{"compound": "Ge2Si11C", "space_group": "Imm2", "method": "v2-sregTM", "electronic density of states near the Fermi level (within about 0.4 eV) [states/eV per atom]": 0.054}
{"compound": "ReNi5Al", "space_group": "P4/mmm", "method": "LDA", "electronic density of states near the Fermi level (within about 0.4 eV) [states/eV per atom]": 0.882}
{"compound": "SnCdAsP", "space_group": "No. 5", "method": "SG4", "electronic density of states near the Fermi level (within about 0.4 eV) [states/eV per atom]": 0.099}
{"compound": "intermetallic Cr3Mg4Al4", "space_group": "No. 8", "system": "on the lattice of Cr3Al4In4", "method": "BEEF-vdW", "electronic density of states near the Fermi level (within about 0.4 eV) [states/eV per atom]": 0.549, "degree of spin polarisation around EF [%]": -31.90, "largest single-site spin moment (m_max) [Bohr magnetons]": 3.435}
{"compound": "tantalum platinum selenide TaPt3Se8", "space_group": "No. 12", "system": "at 8 GPa", "method": "rVV10", "electronic density of states near the Fermi level (within about 0.4 eV) [states/eV per atom]": 0.370}
{"compound": "intermetallic Ti8Co3Cu5", "space_group": "No. 99", "method": "LDA", "electronic density of states near the Fermi level (within about 0.4 eV) [states/eV per atom]": 1.058, "degree of spin polarisation around EF [%]": -3.39, "largest single-site spin moment (m_max) [Bohr magnetons]": 0.358}
{"compound": "AgSb2Br12", "space_group": "No. 2", "system": "+1.2% biaxial strain in the (001) plane", "method": "LDA", "electronic density of states near the Fermi level (within about 0.4 eV) [states/eV per atom]": 0.579}
{"compound": "zirconium cobalt silicide ZrCoSi", "space_group": "No. 62", "system": "+3% biaxial strain in the (100) plane", "method": "HSE06", "electronic density of states near the Fermi level (within about 0.4 eV) [states/eV per atom]": 0.483, "strain-induced change in total energy [meV/atom]": 29.06, "average of the two in-plane principal stresses (tension taken as positive) [GPa]": 10.23}
{"compound": "ordered Ta0.25Nb0.75Pt2", "space_group": "No. 71", "method": "LAK", "electronic density of states near the Fermi level (within about 0.4 eV) [states/eV per atom]": 0.385}
{"compound": "cubic ScB12", "system": "at 6 GPa", "method": "r²SCAN", "electronic density of states near the Fermi level (within about 0.4 eV) [states/eV per atom]": 0.075}
{"compound": "Ca7Sb3O2", "space_group": "No. 139", "method": "HISS", "electronic density of states near the Fermi level (within about 0.4 eV) [states/eV per atom]": 0.296}
{"compound": "Co8Ru4W2MoNb", "space_group": "No. 107", "system": "at 5 GPa", "method": "v2-sregTM", "electronic density of states near the Fermi level (within about 0.4 eV) [states/eV per atom]": 0.801}
{"compound": "Mg2Sr2SiGe", "space_group": "No. 46", "method": "r²SCAN", "electronic density of states near the Fermi level (within about 0.4 eV) [states/eV per atom]": 0.081, "relative energy vs. P4mm ordering [meV/atom]": -0.037}
{"compound": "manganese niobium vanadium oxide Mn2NbVO8", "space_group": "No. 10", "method": "rMS-RPBEl", "electronic density of states near the Fermi level (within about 0.4 eV) [states/eV per atom]": 0.343, "degree of spin polarisation around EF [%]": 23.28, "largest single-site spin moment (m_max) [Bohr magnetons]": 2.995}
{"compound": "intermetallic Pt5Ni", "space_group": "No. 123", "system": "spins ferromagnetic", "method": "LDA", "electronic density of states near the Fermi level (within about 0.4 eV) [states/eV per atom]": 1.579, "degree of spin polarisation around EF [%]": -5.89, "largest single-site spin moment (m_max) [Bohr magnetons]": 0.332}
{"compound": "zinc bismuth arsenide Zn4BiAs2", "space_group": "No. 1", "method": "r²SCAN", "electronic density of states near the Fermi level (within about 0.4 eV) [states/eV per atom]": 0.223}